DFT-r2SCAN run on Co1 Mn1 Pt1 Ti1 (space group F4̄3m, cubic), scandium dopant on a titanium site, 1 in 8 (remark: doubtful: it includes the strain energy of another functional's geometry) finished: substitution energy = -0.23 eV
DFT-r2SCAN run on BaRh4Sn6 (space group I-42m), (001) surface, 9.6 Å film finished: work function Φ = 4.32 eV
rMS-RPBEl run on Ba1 Bi1 P2 Pd4 (space group P4/mmm, tetragonal), arsenic dopant on a bismuth site, 1 in 4 (remark: doubtful: it includes the strain energy of another functional's geometry) finished: substitution energy = -0.17 eV
DFT-r2SCAN run on Pd1 Te2 (space group P3̄m1, trigonal), bromine dopant on a tellurium site, 1 in 18 finished: substitution energy = -0.13 eV
HISS run on Co5 Pd3 (space group P3m1, trigonal), (112̄0) slab, 3.9 Å film (remark: doubtful: the run may have ended in a false, metastable or unconverged electronic or spin state) finished: work function Φ = 4.39 eV
DFT-PBEsol run on BaCu2Al (space group C2/m) finished: a-axis length = 7.447 angstrom, cell parameter along the b axis = 4.302 angstrom, c-axis length = 6.066 angstrom, density = 5.457 g/cm^3, average nearest-neighbor distance = 2.640 angstrom, Ba–neighbour distance averaged over the 14 closest atoms = 3.533 angstrom
DFT (LDA) run on ordered Ga₀.₈Al₀.₂Sb (space group I4̄m2, tetragonal), selenium dopant on an antimony site (site 1 of 3), 1 in 15 (remark: doubtful: it includes the strain energy of another functional's geometry) finished: substitution energy = -0.05 eV
vdW-DF-C09 run on Hf2Nb2Zn (space group I4/mmm), (101) surface, 9.8 Å film finished: work function Φ = 3.04 eV